Relaxed structures from a DFT study of the etch step (*N)2(*NH)SiBr + H2O(g) → (*N)2(*NH)Si(OH) + HBr(g) (H2O replacing Br) on β-Si3N4(0001) with 6.0 NH2 and 6.0 NH per nm²

They can include metastable forms, forms that only their symmetry keeps from distorting, and reference structures, such as a clean host or a free molecule. Many lattices were held, and may come from another functional. Learned potentials proposed many of the starting structures, and made any amorphous part.

A slab (1 Br, 45 H, 68 N, 1 O and 45 Si atoms), relaxed in r2SCAN+rVV10 with the first 60 atoms held:
160
Lattice="13.1581 0 0 -6.5791 11.3953 0 0 0 25" pbc="T T F"
H 10.907 0.976 6
H 6.859 1.361 6
H 1.971 1.461 6
H 4.328 4.775 6
H 0.28 5.159 6
H 8.55 5.26 6
H -2.251 8.573 6
H 6.859 8.958 6
H 1.971 9.058 6
H 4.546 1.866 6.36
H -0.657 2.727 6.36
H 9.269 3.005 6.359
H -2.033 5.664 6.36
H 5.922 6.525 6.36
H 2.689 6.803 6.359
H 4.546 9.463 6.36
H -0.657 10.323 6.36
H -3.89 10.602 6.359
N 8.772 0 7.197
Si 10.487 0.212 7.197
Si 7.731 1.379 7.197
Si 1.52 2.207 7.197
N -0.203 2.392 7.197
N 4.609 2.426 7.197
N 8.752 2.779 7.197
N 2.193 3.798 7.197
Si 3.908 4.011 7.197
Si 1.152 5.177 7.197
Si 8.099 6.006 7.197
N -1.97 6.225 7.197
N 6.376 6.191 7.197
N 2.173 6.577 7.197
N -4.386 7.597 7.197
Si -2.672 7.809 7.197
Si 7.731 8.975 7.197
Si 1.52 9.804 7.197
N -0.203 9.989 7.197
N 4.609 10.023 7.197
N -4.406 10.375 7.197
N 4.386 0 8.649
N 10.985 1.02 8.649
N 1.97 1.372 8.649
N 6.783 1.406 8.649
Si 5.059 1.591 8.649
Si -1.152 2.42 8.649
Si 9.251 3.586 8.649
N -2.193 3.799 8.649
N 4.406 4.818 8.649
N 0.203 5.205 8.649
N 8.549 5.171 8.649
Si -1.52 5.389 8.649
Si 5.427 6.218 8.649
Si 2.672 7.384 8.649
N 4.386 7.597 8.649
N -2.173 8.617 8.649
N 1.97 8.969 8.649
N 6.782 9.003 8.649
Si 5.059 9.188 8.649
Si -1.152 10.017 8.649
Si -3.908 11.183 8.649
Si 10.492 0.198 10.103
Si 7.74 1.388 10.1
Si 1.508 2.211 10.097
N -0.217 2.387 10.101
N 4.613 2.414 10.094
N 8.76 2.791 10.093
N 2.191 3.801 10.13
Si 3.914 4.002 10.101
Si 1.157 5.192 10.102
Si 8.086 6.007 10.102
N -1.964 6.209 10.094
N 6.361 6.189 10.093
N 2.18 6.591 10.095
N -4.384 7.597 10.128
Si -2.664 7.797 10.102
Si 7.737 8.985 10.102
Si 1.505 9.805 10.101
N -0.22 9.988 10.094
N 4.619 10.011 10.093
N -4.404 10.393 10.093
N 2.193 11.394 10.126
N 6.794 1.413 11.55
Si 5.078 1.583 11.549
N 4.387 -0.001 11.646
N 10.984 0.999 11.558
N 1.966 1.381 11.563
Si -1.173 2.399 11.556
Si 9.24 3.6 11.556
N 4.409 4.807 11.552
N 0.209 5.22 11.559
N 8.531 5.174 11.554
Si -1.513 5.385 11.557
Si 5.419 6.211 11.555
Si 2.674 7.407 11.552
N 4.39 7.601 11.643
N -2.166 8.595 11.556
N 1.952 8.973 11.553
N 6.795 9.005 11.551
Si 5.079 9.189 11.556
Si -1.163 10 11.557
Si -3.908 11.187 11.556
N 10.964 3.793 11.652
N -0.158 2.403 12.943
N 4.571 2.464 12.923
N 8.741 2.728 12.935
N -2.022 6.247 12.941
N 6.416 6.211 12.943
N 2.188 6.529 12.933
N -0.157 10.008 12.937
N 4.572 10.057 12.935
N -4.411 10.309 12.914
Si 10.476 0.227 13.033
Si 7.722 1.359 13.013
Si 1.526 2.251 12.979
Si 3.907 4.033 13.016
Si 1.147 5.182 13.01
Si 8.113 6.003 13.021
Si -2.688 7.827 13.023
Si 7.719 8.957 13.019
Si 1.538 9.804 13.018
N 2.194 3.813 13.148
N 8.767 7.592 13.178
N 2.187 11.393 13.169
H 9.506 2.667 13.611
H -2.47 5.618 13.612
H 2.944 6.485 13.617
H 6.084 6.899 13.622
H 4.194 9.424 13.639
H -0.511 10.667 13.63
H 4.353 1.847 13.699
H -0.551 2.963 13.694
H -3.733 10.355 13.671
N 10.849 1.129 14.438
N 6.727 1.299 14.429
N 4.321 4.911 14.44
N 8.688 5.176 14.422
N -2.239 8.715 14.43
N 6.721 8.886 14.427
N 2.102 8.979 14.424
N 0.184 5.189 14.464
H -0.523 5.921 14.454
H 6.165 2.112 14.641
H 8.404 4.217 14.564
H 5.295 5.139 14.583
H 1.79 8.032 14.583
H -1.259 8.91 14.58
H 6.109 9.677 14.583
H 11.764 1.425 14.745
Br 2.094 1.277 14.983
H 10.247 0.983 15.236
H 7.215 0.983 15.258
H 3.892 4.555 15.286
H 0.788 5.324 15.272
H 8.645 5.71 15.279
H -2.698 8.428 15.285
H 7.24 8.675 15.27
H 2.1 9.525 15.275
H -0.474 3.738 15.626
H 0.241 2.529 16.214
O -0.617 2.974 16.217

A slab (44 H, 68 N, 1 O and 45 Si atoms), relaxed in r2SCAN+rVV10 with the first 60 atoms held:
158
Lattice="13.1581 0 0 -6.5791 11.3953 0 0 0 25" pbc="T T F"
H 10.907 0.976 6
H 6.859 1.361 6
H 1.971 1.461 6
H 4.328 4.775 6
H 0.28 5.159 6
H 8.55 5.26 6
H -2.251 8.573 6
H 6.859 8.958 6
H 1.971 9.058 6
H 4.546 1.866 6.36
H -0.657 2.727 6.36
H 9.269 3.005 6.359
H -2.033 5.664 6.36
H 5.922 6.525 6.36
H 2.689 6.803 6.359
H 4.546 9.463 6.36
H -0.657 10.323 6.36
H -3.89 10.602 6.359
N 8.772 0 7.197
Si 10.487 0.212 7.197
Si 7.731 1.379 7.197
Si 1.52 2.207 7.197
N -0.203 2.392 7.197
N 4.609 2.426 7.197
N 8.752 2.779 7.197
N 2.193 3.798 7.197
Si 3.908 4.011 7.197
Si 1.152 5.177 7.197
Si 8.099 6.006 7.197
N -1.97 6.225 7.197
N 6.376 6.191 7.197
N 2.173 6.577 7.197
N -4.386 7.597 7.197
Si -2.672 7.809 7.197
Si 7.731 8.975 7.197
Si 1.52 9.804 7.197
N -0.203 9.989 7.197
N 4.609 10.023 7.197
N -4.406 10.375 7.197
N 4.386 0 8.649
N 10.985 1.02 8.649
N 1.97 1.372 8.649
N 6.783 1.406 8.649
Si 5.059 1.591 8.649
Si -1.152 2.42 8.649
Si 9.251 3.586 8.649
N -2.193 3.799 8.649
N 4.406 4.818 8.649
N 0.203 5.205 8.649
N 8.549 5.171 8.649
Si -1.52 5.389 8.649
Si 5.427 6.218 8.649
Si 2.672 7.384 8.649
N 4.386 7.597 8.649
N -2.173 8.617 8.649
N 1.97 8.969 8.649
N 6.782 9.003 8.649
Si 5.059 9.188 8.649
Si -1.152 10.017 8.649
Si -3.908 11.183 8.649
N 8.773 0.001 10.131
Si 10.494 0.2 10.102
Si 7.741 1.392 10.101
Si 1.508 2.212 10.096
N -0.217 2.39 10.096
N 4.618 2.417 10.093
N 8.763 2.793 10.096
N 2.193 3.802 10.131
Si 3.914 4.002 10.101
Si 1.157 5.192 10.102
Si 8.085 6.006 10.1
N -1.959 6.214 10.093
N 6.359 6.185 10.094
N 2.179 6.592 10.095
N -4.386 7.594 10.117
Si -2.667 7.8 10.103
Si 7.736 8.979 10.099
Si 1.504 9.806 10.101
N -0.22 9.99 10.095
N 4.617 10.01 10.093
N -4.399 10.386 10.101
Si 5.08 1.589 11.549
N 6.787 8.984 11.543
N 4.389 0.007 11.643
N 10.992 1.003 11.557
N 1.972 1.391 11.55
N 6.798 1.422 11.554
Si -1.164 2.409 11.557
Si 9.247 3.607 11.558
N 4.408 4.803 11.557
N 0.216 5.216 11.557
N 8.533 5.178 11.552
Si -1.506 5.393 11.557
Si 5.419 6.208 11.557
Si 2.667 7.404 11.554
N 4.384 7.595 11.648
N -2.183 8.61 11.554
N 1.953 8.976 11.554
Si 5.076 9.18 11.552
Si -1.169 10.004 11.557
Si -3.909 11.197 11.559
N -2.19 3.801 11.652
N -0.152 2.418 12.942
N 4.565 2.462 12.93
N 8.748 2.733 12.94
N 6.423 6.207 12.94
N -2.007 6.268 12.932
N 2.172 6.531 12.937
N -0.155 10.024 12.932
N 4.567 10.049 12.933
N -4.455 10.351 12.934
Si 10.48 0.225 13.02
Si 7.728 1.366 13.016
Si 1.537 2.233 12.983
Si 3.9 4.035 13.021
Si 1.137 5.176 13.022
Si 8.123 6.018 13.014
Si -2.688 7.834 13.036
Si 7.712 8.967 13.013
Si 1.538 9.809 13.017
N -4.395 7.613 13.142
N 8.774 0.003 13.183
N 2.192 3.81 13.194
H 4.255 1.817 13.65
H 9.501 2.698 13.628
H -0.489 3.105 13.62
H -2.407 5.64 13.63
H 2.926 6.497 13.624
H 6.087 6.891 13.621
H 4.166 9.416 13.624
H -0.503 10.681 13.628
H -4.321 10.873 13.793
O 2.036 1.359 14.32
N 10.922 1.126 14.427
N 6.727 1.309 14.432
N 4.344 4.923 14.43
N 0.138 5.102 14.428
N 8.7 5.207 14.421
N 6.732 8.898 14.431
N 2.092 8.977 14.427
N -2.175 8.524 14.525
H -1.194 8.776 14.544
H 11.905 1.312 14.569
H 6.133 2.113 14.591
H 8.385 4.268 14.614
H 5.32 5.148 14.568
H -0.537 5.844 14.564
H 1.765 8.031 14.568
H 6.084 9.656 14.593
H -2.711 9.318 14.852
H 2.212 1.943 15.063
H 10.481 0.807 15.28
H 7.241 1.078 15.273
H 3.884 4.66 15.291
H 0.633 4.898 15.286
H 8.777 5.773 15.255
H 7.236 8.651 15.272
H 2.035 9.518 15.28
